DFT results

monoclinic ZrO2 (P21/c), Sc on Zr's site, charge +1, spin 1, about C1 symmetry, nucleus: Zr with 7 O at 2.06 to 2.25 Å, 2.19 Å from the atom with the most spin; r2SCAN on HSE06 geometries (remark: a lower, rearranged state exists; the isotropic part lacks core polarization; in a test radical the isotropic part was over 25% off the all-electron value); ⁹¹Zr anisotropic hyperfine coupling constant b (A∥ = a + 2b) 0.25 MHz
F/SiO$_{2}$(0001) (α-quartz, F coverage 9.7 nm⁻²), etch step (*O)SiF3 + H(g) → *O• + SiHF3(g) (H• breaking the last Si-O back bond, from the Si side; once the site has reacted with 1 HF), simulation cell of 1.44 nm²; HSE06-D3(BJ)//r2SCAN+rVV10 (remark: this method missed its lab check on barriers; a lower path may exist; its electronic state is in doubt; semilocal DFT tends to lower or remove radicals' barriers); ΔE‡ relative to the adsorbed reactants 2.47 eV; barrier height relative to the separated reactants 2.46 eV; reverse activation energy relative to the adsorbed products 0.76 eV
H at the Al Σ3 (111)[1-10] symmetric tilt GB (fcc), 1 solute atom per 0.83 nm²; GGA-PBEsol (remark: only its sign in r2SCAN was checked against measurements); Rice-Wang change in work of separation per solute atom, solute at its most stable site on either fracture surface (negative if embrittling) -0.44 eV
interstitial H in amorphous In2O3 (in cells of 150 atoms), 150-atom sample no. 4, Fermi level at the conduction band minimum, against ½H2; HSE (remark: a learned potential made the glass; the activation energy is too high, to judge by measurements on In-Ga-Zn oxides); ΔE$_{f}$(min) + ΔE$_{m}$(long-range) for charge state +1 -0.41 eV